Computed values

Task: estimate the PBEsol on HSE06 geometries result for a F–C defect pair (F_O–C_O) in monoclinic ZrO2 (charge 0, spin 1/2, on the O site with 4 Zr at a mean 2.21 Å and the O site with 3 Zr at a mean 2.09 Å, about C1 symmetry, nucleus: Zr with 6 O at 2.08 to 2.26 Å and 1 C at 2.27 Å, 2.27 Å from the atom with the most spin) (remark: this charge is never the stable one; the isotropic part is numerically unsure by about 3 MHz; the isotropic part lacks core polarization).
Answer: isotropic ⁹¹Zr HFCC -32.2 MHz